| compound | functional | remark | reaction energy (each species adsorbed separately) [eV] |
|---|---|---|---|
| CH3C(O)CHC(CH2)O(ads) → CH2C(O)CHC(CH2)O(ads) + H(ads) on the Ru(10-15) surface | RPBE//rev-vdW-DF2 | not checked against measurements | -0.44 |